Simulation summary

When an In atom (bonded to 5 O at 2.06 to 2.26 Å) in amorphous InGaZnO4 (defect-free, quenched sample 8) is calculated with r²SCAN with semicore states (remark: such values missed their lab check, which had only other elements; a learned potential made the glass), the ¹¹⁵In quadrupolar coupling constant C_Q is -241 MHz.